Computed values

[HISS] IrPd (space group I41/amd): calculated band gap = 0.00 eV